Calculated properties

Within r2SCAN+rVV10, the reaction BH3 → BH2* + H* (dissociative adsorption) on bare Rh(111) (0.99 nm² cell) (remark: other bonds change too; r2SCAN+rVV10's magnetism here may be an artefact; the saddle covers only a later part of the step) is found to have a d(B–H) at the TS (bond cleaved) of 1.91 angstrom and a lower bound on the imaginary frequency of the transition state of 316 cm⁻¹.